DFT results

compound; system; functional; remark; result
α-cristobalite SiO2(101) slab with single (Q3) silanols at a coverage of 4.9 nm⁻²; "surface O atom (bonded to H and Si, and to Ta of the adsorbate; level with the adsorbate-free surface's top heavy atom) beside the adsorbed product of the step O-TaCl4* + SiH4 → O-TaHCl3* + SiH3Cl (earlier: TaCl5 binds at O-H and loses Cl as HCl), adsorbed at an areal density of 0.61/nm²"; HSE06 ΔSCF on r²SCAN+rVV10 geometries; "its lab check passed, but had no case like this; the product may have lower forms"; "O 1s core-electron binding energy (CEBE) from the adsorbate-free substrate's vacuum level on a scale anchored to one measured line 539.43 eV; ΔEB(O 1s) relative to the substrate line 1.48 eV"
hydroxylated monoclinic HfO2 (-111) facet with 2.3 terminal OH and 2.3 μ-OH groups per nm²; "surface O atom (bonded to O and 3 Hf; 2.2 Å below the adsorbate-free surface's top heavy atom; one of 2 alike) beside reacted ClF3 (split into ClF2 (on Hf) and F (on Hf)), adsorbed at an areal density of 0.76/nm²"; r²SCAN ΔSCF on r²SCAN+rVV10 geometries; "its lab check passed, but had no case like this; other products may be lower; less sure, as electrons probably drifted into a level that the hole pulls down"; "O 1s core-electron binding energy (CEBE) from the adsorbate-free substrate's vacuum level on a scale anchored to one measured line 537.53 eV; ΔEB(O 1s) relative to the substrate line 2.32 eV; final-state component of the O 1s CLS (referenced to the substrate line) 0.13 eV"
amorphous Al2O3 with 7.2 OH per nm²; "surface O atom (bonded to 3 Al, and to Mg of the adsorbate; 2.6 Å below the adsorbate-free surface's top heavy atom; one of 2 alike) beside intact adsorbed MgCp2, coverage 0.90 per nm²"; r²SCAN ΔSCF on r²SCAN+rVV10 geometries; "its lab check passed, but had no case like this; one small patch, and a learned potential made the glass; the surface is metastable, as it has a lower form; partly dissociated, with a bond stretched by over 18%; a bond of the surface opens"; "O 1s core-electron binding energy (CEBE) from the adsorbate-free substrate's vacuum level on a scale anchored to one measured line 535.85 eV; ΔEB(O 1s) relative to the substrate line -0.18 eV; initial-state contribution to the O 1s core-level shift relative to the substrate peak -0.12 eV; final-state component of the O 1s CLS (referenced to the substrate line) -0.06 eV"